DFT results

[ωB97M-V/SMD//B3LYP-D4] the third intermediate in the aqueous cleavage of the Si-O bond of Si(NHSiH3)(OSiH3)(OH)-OSiH3 (a cluster model of silicon oxynitride) by water (helped by H3PO4), 3 further explicit waters, etchant at 1 mol/L, associative path; at this point: adduct: Wiberg bond index (WBI) for the Si-O bond to the departing group = 0.35, IAO net charge q(Si) of the central atom = 1.85 e, intrinsic atomic orbital (IAO) charge of the departing oxygen = -0.84 e
[ωB97M-V/SMD//B3LYP-D4] the intermediate in the aqueous cleavage of the Si-O bond of Si(CH3)3-OSi(OH)3 (a cluster model of a silylated oxide or low-k film) by HF2⁻, 3 further explicit waters, etchant at 1 mol/L, associative path; at this point: adduct: Wiberg bond index (WBI) for the Si-O bond to the departing group = 0.36, IAO net charge q(Si) of the central atom = 1.58 e, intrinsic atomic orbital (IAO) charge of the departing oxygen = -1.03 e, WBI(Si–F, new bond) = 0.42
[ωB97M-V/SMD//B3LYP-D4] the fourth transition state in the aqueous cleavage of the Si-O bond of Si(OH)3-OH by water, 3 further explicit waters, in pure water, associative path; at this point: Si-O breaks: Wiberg bond index (WBI) for the Si-O bond to the departing group = 0.25, IAO net charge q(Si) of the central atom = 1.90 e, intrinsic atomic orbital (IAO) charge of the departing oxygen = -0.73 e
[ωB97M-V/SMD//B3LYP-D4] second intermediate in the aqueous cleavage of the Si-O bond of Si(CH3)(OH)2-OSiH3 (a cluster model of a low-k organosilicate) by HF with acetic acid, 3 further explicit waters, etchant at 1 mol/L, its parts already together, associative path; at this point: adduct: Wiberg bond index (WBI) for the Si-O bond to the departing group = 0.70, IAO net charge q(Si) of the central atom = 1.82 e, intrinsic atomic orbital (IAO) charge of the departing oxygen = -1.02 e, WBI(Si–F, new bond) = 0.52